Computed values

[r2SCAN] orthorhombic AlPdAu2 (Cmcm): average QTAIM atomic volume of Au = 20.8 Å3, average QTAIM atomic volume of Pd = 17.5 Å3, average QTAIM atomic volume of Al = 5.8 Å3
[r2SCAN+U] brownmillerite-type GaFeCa2O5: average QTAIM atomic volume of Ca = 11.7 Å3, average QTAIM atomic volume of Fe = 7.4 Å3, average QTAIM atomic volume of Ga = 9.2 Å3, average QTAIM atomic volume of O = 14.2 Å3
[r2SCAN+rVV10] tetragonal InRbBr2 (P4/mmm): average QTAIM atomic volume of Rb = 28.1 Å3, average QTAIM atomic volume of In = 33.6 Å3, average QTAIM atomic volume of Br = 43.8 Å3
[r2SCAN+rVV10] cubic YbPbCs2Cl6 (Fm-3m): average QTAIM atomic volume of Cs = 41.6 Å3, average QTAIM atomic volume of Pb = 23.1 Å3, average QTAIM atomic volume of Yb = 15.4 Å3, average QTAIM atomic volume of Cl = 34.9 Å3
[r2SCAN] monoclinic Sn8Pd3Ca3 (C2/m): average QTAIM atomic volume of Ca = 14.9 Å3, average QTAIM atomic volume of Pd = 23.6 Å3, average QTAIM atomic volume of Sn = 27.5 Å3
[r2SCAN+rVV10] orthorhombic ScBaTe3 (Pnma): average QTAIM atomic volume of Ba = 27.4 Å3, average QTAIM atomic volume of Sc = 11.8 Å3, average QTAIM atomic volume of Te = 42.1 Å3
[r2SCAN] tetragonal MgSr5 (P4/mmm): average QTAIM atomic volume of Sr = 47.9 Å3, average QTAIM atomic volume of Mg = 61.7 Å3
[r2SCAN] tetragonal Ni4Si (I4/m): average QTAIM atomic volume of Ni = 10.3 Å3, average QTAIM atomic volume of Si = 10.9 Å3
[r2SCAN] strontium chlorapatite (Sr5P3O12Cl): average QTAIM atomic volume of Sr = 16.7 Å3, average QTAIM atomic volume of P = 2.8 Å3, average QTAIM atomic volume of O = 15.5 Å3, average QTAIM atomic volume of Cl = 27.1 Å3
[r2SCAN] tetragonal GaIr5Fe4 (P4/mmm): average QTAIM atomic volume of Fe = 9.2 Å3, average QTAIM atomic volume of Ir = 17.7 Å3, average QTAIM atomic volume of Ga = 9.6 Å3
[r2SCAN] Na2YbP2O7 (P-1): average QTAIM atomic volume of Na = 8.9 Å3, average QTAIM atomic volume of Yb = 15.5 Å3, average QTAIM atomic volume of P = 2.9 Å3, average QTAIM atomic volume of O = 17.0 Å3
[r2SCAN+rVV10] monoclinic C6H2Cl4 (P2_1/c): average QTAIM atomic volume of C = 9.5 Å3, average QTAIM atomic volume of H = 5.5 Å3, average QTAIM atomic volume of Cl = 28.2 Å3